At the PBEsol level, a neutral Pt vacancy (14-fold site) in Pt3Ni5GeSi3 in Pm (24-atom cell, from the pure elements) (remark: doubtful: a label or description may not fit the structure that was computed) shows a formation energy E_f of 1.4 eV.
According to PBEsol, a neutral Zn vacancy in CaLa2Zn in P4mm (32-atom cell, from the pure elements) (remark: doubtful) has a formation energy E_f of 0.9 eV.
According to r2SCAN+rVV10, Ga_Fe⁰ in CCrFe₂Ga in P4/mmm (relative to the pure elements, supercell of 30 atoms) has a formation energy E_f of 1.3 eV.
At the PBEsol level, V_Ta⁰ (4-fold site) in T2-B₂SiTa₅ in I4/mcm (relative to the pure elements, supercell of 32 atoms) shows a formation energy E_f of 3.1 eV.
At the HSE06 level, V_Se⁰ in Cd₃S₂Se₂Zn in Amm2 (relative to the pure elements, supercell of 32 atoms) (remark: doubtful: it includes the strain energy of another functional's geometry) shows a formation energy E_f of 2.7 eV.
According to r2SCAN+rVV10, Co_Cu⁰ (next to 10 Co and 2 Cu) in Co₅Cu₂Ni in Pmm2 (relative to the pure elements, supercell of 32 atoms) (remark: doubtful: it includes the strain energy of another functional's geometry) has a formation energy E_f of -0.4 eV.
According to HSE06, Hᵢ⁰ in Ni₃Pt₄V in I4/mmm (relative to the pure elements, supercell of 32 atoms) (remark: doubtful: it includes the strain energy of another functional's geometry) has a formation energy E_f of 0.4 eV.
According to r2SCAN, Hᵢ⁰ in Al₉MoNbTa in Fmm2 (relative to the pure elements, supercell of 36 atoms) has a formation energy E_f of 1.2 eV.